{"compound": "amorphous InGaO_x (In/Ga = 1/5)", "system": "Ga atom (bonded to 5 O; 2.53 Å from the defect) at an O vacancy (charge 0; the missing O was bonded to 1 In and 2 Ga; nearest metals In at 1.4 Å, Ga at 1.5 Å, Ga at 2.5 Å, In at 3.4 Å and Ga at 3.6 Å)", "method": "HSE06 on r²SCAN geometries", "remark": "such values missed their lab check; a learned potential made the glass", "quadrupole coupling C_Q of ⁷¹Ga [MHz]": -25.0}
{"compound": "(10-14) surface of MgCl2", "system": "reaction Mg* + 2 Cl* + CNCH3(g) → Mg vacancy + MgCl2(CNCH3)(g) at a top Mg atom (originally bonded to 5 Cl), 1.56 nm² surface cell", "method": "HSE06-D3(BJ)//r²SCAN+rVV10", "remark": "not checked against measurements", "overall reaction energy per atom removed [eV]": 2.39}
{"compound": "gas-phase dissociative electron attachment e⁻ + ScPhCl2 → ScPhCl + Cl⁻", "method": "r²SCAN-D4//ωB97X-D3(BJ)", "remark": "not checked against measurements", "thermochemical threshold energy at 0 K [eV]": 1.76}
{"compound": "amorphous In-Ga-Zn oxide (In:Ga:Zn = 1:3:2)", "system": "O atom (bonded to 1 In, 1 Ga and 2 Zn; 2.81 Å from the defect) at an O vacancy holding one H (charge +1; as H on metal; the missing O was bonded to 2 Ga and 1 Zn; nearest metals Ga at 1.8 Å, Ga at 1.9 Å, Zn at 2.2 Å, Ga at 2.9 Å and Zn at 3.4 Å)", "method": "LAK on r²SCAN geometries", "remark": "such values missed their lab check; a learned potential made the glass", "quadrupole coupling C_Q of ¹⁷O [MHz]": 3.29}
{"compound": "AlN(0001) with its top Al layer fully capped by NH2 and NH3 in a 3:1 ratio", "system": "F atom (in C5HF6O2, which has no bond to the surface; bonded to C; one of 6 alike) of reacted hexafluoroacetylacetone (enol) (split into C5HF6O2 (with no bond to the surface) and H (on N)), adsorbate coverage of 1.00 per nm²", "method": "HSE06 ΔSCF on r²SCAN+rVV10 geometries", "remark": "not checked against measurements; the slab has an unscreened polarization field; other products may be lower", "core-level F 1s binding-energy shift (relative to F bonded to C in gaseous Hhfac, a mean over 6 such atoms) [eV]": -2.65}
{"compound": "isolated P adatom on the bare RuAl(110) surface", "method": "RPBE", "remark": "the same calculation in r2SCAN+rVV10 missed its lab check on barriers", "hopping diffusion barrier in the easiest direction [eV]": 1.122}
{"compound": "one Se atom on a free-standing hexagonal BN monolayer with one N atom and its three nearest neighbours removed and each of the 6 pore-edge atoms saturated by one H", "method": "rev-vdW-DF2 on r²SCAN+rVV10 geometries", "remark": "r2SCAN+rVV10 missed the one such barrier measured; partly strain, at r2SCAN+rVV10's lattice constant", "energy relative to the free atom (at the transition state for passing through) [eV]": 0.58, "energy relative to an adatom on the pristine sheet (at the transition state for passing through) [eV]": 1.25}
{"compound": "amorphous InZnO_x (In/Zn = 2/1)", "system": "O atom (bonded to 2 In and 2 Zn; 3.85 Å from the defect) at an O vacancy with one H 3.8 Å away (charge -1; as H on metal; the missing O was bonded to 3 In and 1 Zn; the metals nearest to the vacant site are Zn at 1.8 Å, In at 1.8 Å, In at 2.2 Å, Zn at 2.9 Å and In at 3.2 Å)", "method": "r²SCAN", "remark": "not checked against measurements; a learned potential made the glass; it may ionize in a larger cell; metals trap two of the electrons, and in HSE06 such forms are almost never as stable as charge +1; without the cell's charged background, about 0.2 eV higher per unit of positive charge; with the core hole its sign may differ", "initial-state O 1s binding-energy shift (relative to its element's mean in the defect-free film) [eV]": 0.11, "initial-state O 1s binding-energy shift (relative to the same atom without the defect) [eV]": 0.03}
{"compound": "α-cristobalite SiO2(101) with 4.9 single silanols per nm²", "system": "band of the O-H stretch of weakly hydrogen-bonded OH bonded to Si (the lower in wavenumber of 2 such; 2 modes per cell) at the reacting site before the step Mo(CO)6 → Mo(CO)5* + CO, 1.6 nm² cell", "method": "rev-vdW-DF2", "remark": "not checked against measurements", "infrared intensity (per cell, field normal to the surface) [km/mol]": 32}
{"compound": "bare amorphous InGaZnO4 plus 3.4 HF/nm²", "system": "recoil ejection of InF from the surface, T = 0 K, supercell area 1.16 nm², outward normal recoil of the whole InF species, with its In atom 1.92 Å deeper than the topmost atom and 4 In–O bonds to the surface", "method": "HSE06 on r²SCAN geometries", "remark": "not checked against measurements; a learned potential made the glass", "frozen-atom removal energy (to take neutral InF far away with every atom frozen) [eV]": 8.18}
{"compound": "ZB AsGa", "system": "substitutional technetium on the gallium site, M_tot = 1 μ_B at q = +1, M_tot = 0 μ_B at q = 0", "method": "HSE06", "remark": "such values missed their lab check", "emission width at 0 K (electron capture at charge +1) [eV]": 0.10}
{"compound": "reaction of adsorbed Ir(CH2CHCH2)3 with adsorbed O to give adsorbed Ir(CH2CHCH2)2(CH2CCH2) and adsorbed OH on Ir(211) pre-covered with 7.7 O atoms per nm²", "system": "surface cell area 1.82 nm²", "method": "RPBE//rev-vdW-DF2", "remark": "the surface itself rearranges; the layer rearranges into a higher form than its reference, and a lower one may exist; it binds differently on the clean surface; the clean surface's cell may differ in width", "energy of the transition state less that on the clean surface, both relative to the gas [eV]": 4.24}
{"compound": "amorphous Ga-Zn oxide (Ga:Zn = 1:1)", "system": "O atom (neighbours Ga at 1.84 Å (which has 4 O), Ga at 1.92 Å (5 O), Zn at 1.97 Å (4 O)), defect-free, quenched sample 6, 1 eV broadening, energy scale calibrated to ZnO's measured peak", "method": "r²SCAN with half a core hole", "remark": "not checked against measurements; a learned potential made the glass", "peak cross-section of the O K-edge absorption (1st of 3 peaks) [Mb]": 1.19, "peak cross-section of the O K-edge absorption (2nd of 3 peaks) [Mb]": 1.21, "peak cross-section of the O K-edge absorption (3rd of 3 peaks) [Mb]": 0.54}
{"compound": "an O vacancy with added F near the interface of SiO2 on 4H-SiC(11-20)", "system": "0.6 Å into the amorphous SiO2 from interface 1", "method": "r²SCAN", "remark": "one site in one model; not checked against measurements", "binding energy (positive if bound) relative to interstitial F 5.4 Å into the amorphous SiO2 (Fermi level at the VBM of 4H-SiC) [eV]": 4.45, "binding energy (positive if bound) relative to interstitial F 5.4 Å into the amorphous SiO2 (Fermi level at mid-gap of 4H-SiC) [eV]": 1.85, "binding energy (positive if bound) relative to interstitial F 5.4 Å into the amorphous SiO2 (Fermi level at the CBM of 4H-SiC) [eV]": 0.60}
{"compound": "SiH3SiHSiH3 adsorbed on Si-terminated C54-TiSi2(111) precovered with 15.4 F per nm²", "system": "1.36 nm² cell", "method": "rev-vdW-DF2", "remark": "the surface itself rearranges; the layer rearranges into a lower form than its reference; the layer has a lower arrangement that the search missed; may include a further rebuilding of the surface", "shortest bond from adsorbate Si to surface Si [Å]": 2.36, "longest Si-H bond length within the adsorbate [Å]": 1.50, "longest Si-Si bond length within the adsorbate [Å]": 2.36}
{"compound": "WF6 on the clean (001) surface of tetragonal β-Mo2N-type W2N", "system": "undissociated, 0.68 molecules/nm²", "method": "rev-vdW-DF2", "remark": "the same calculation in r2SCAN+rVV10 missed its lab check; partly dissociated, with a bond stretched by over 18%; the surface is metastable, as it has a lower form", "adsorption energy (negative if bound) [eV]": -3.23}
{"compound": "gas-phase ligand exchange Ni(CH2CHCH2)Cp + Ga(CH3)3 → Ni(CH3)Cp + Ga(CH2CHCH2)(CH3)2", "method": "collision-limit rate theory on ωB97M-V//ωB97X-D3(BJ)", "remark": "not checked against measurements; no saddle was found, and the real rate may be far lower; part of the path wasn't followed, so the barrier may be higher; one step's saddle wasn't found in DFT; needs a change of spin, so may be far slower", "log10 of an upper bound on the reaction probability per collision (100 °C, singlet path, high-pressure limit)": -12.1, "log10 of an upper bound on the reaction probability per collision (200 °C, singlet path, high-pressure limit)": -9.0, "log10 of an upper bound on the reaction probability per collision (300 °C, singlet path, high-pressure limit)": -7.0, "log10 of an upper bound on the reaction probability per collision (400 °C, singlet path, high-pressure limit)": -5.6}
{"compound": "amorphous indium gallium zinc oxide with an atomic ratio of In:Ga:Zn = 5:1:3", "system": "H on metal at an O vacancy holding two H (charge +2)", "method": "r²SCAN", "remark": "such values missed their lab check, which had only other elements; a learned potential made the glass; some sites include a lasting rearrangement of the glass", "size of the quadrupole coupling C_Q of ²H (mean over 6 sites) [MHz]": 0.052, "size of the quadrupole coupling C_Q of ²H (lowest of 6 sites) [MHz]": 0.044, "size of the quadrupole coupling C_Q of ²H (highest of 6 sites) [MHz]": 0.064, "scatter (1σ) of the size of the quadrupole coupling C_Q of ²H (over 6 sites) [MHz]": 0.009}
{"compound": "gas-phase dissociative electron attachment e⁻ + RhH(chd) → Rh(chd) + H⁻", "system": "chd: 1,3-cyclohexadiene", "method": "CCSD(T)//ωB97X-D3(BJ)", "remark": "not checked against measurements; some of this molecule's thresholds have a large triples correction", "thermochemical threshold energy at 0 K [eV]": 2.38}
{"compound": "a-La2Si2O7", "system": "reaction Si-O + HF → Si-F + H-O of one molecule with one Si-O bond, average of 2 typical bonds", "method": "rev-vdW-DF2 on r²SCAN+rVV10 geometries", "remark": "barely checked against measurements; a learned potential made the glass; probably about 0.2 eV too low, to judge by coupled cluster on molecules; the search is unsure in glasses with a metal; many such bonds gave no path; the molecule may have easier ways to react; at some sites the attacked bond doesn't fully break", "transition-state energy (relative to the free gas and the empty glass) [eV]": 0.70}
{"compound": "S diffusion along the Σ3 (111)[1-10] symmetric tilt grain boundary in fcc Rh", "method": "RPBE", "remark": "the same calculation in r2SCAN missed its lab check", "activation energy including any defect formation (along [1-10]) [eV]": 2.00, "activation energy including any defect formation (along [11-2]) [eV]": 2.00, "activation energy in the easiest direction minus the bulk's [eV]": -0.08, "activation energy in the easiest direction minus the bulk's, plus the segregation energy [eV]": -0.16}
{"compound": "amorphous In-Zn oxide (In:Zn = 1:5)", "system": "O atom (bonded to 2 In and 2 Zn at 1.90 to 2.24 Å), defect-free, quenched sample 5", "method": "r²SCAN", "remark": "such values missed their lab check; a learned potential made the glass", "quadrupole coupling C_Q of ¹⁷O [MHz]": 2.66, "field-gradient asymmetry η": 0.66}
{"compound": "P21/c-phase Hf0.5Zr0.5O2 with 6.25% of the cation sites taken by Sc and 3.12% of the anion sites taken by Cl", "system": "stress-free, Hf15Zr15Sc2O62Cl2 SQS supercell, one configuration", "method": "LDA", "remark": "not checked against measurements", "mean optical permittivity": 5.23}
{"compound": "theta-Al2O3", "space_group": "C2/m", "system": "Mg on Al's site, charge +1, spin 1, on the Al site with 6 O at a mean 1.93 Å, about Cs symmetry, nucleus: O with 2 Al at 1.83 to 1.97 Å and 1 Mg at 2.11 Å, with the most spin, mean of 2 alike", "method": "HSE06", "net p spin on the atom (in its PAW sphere) [electrons]": 0.648}